Cd2STe (space group Pmn21), at 0.5 GPa
functional: Stillinger-Weber (force field)
lowest optical-branch frequency at the BZ center (negative for an imaginary mode): 60.45 cm^-1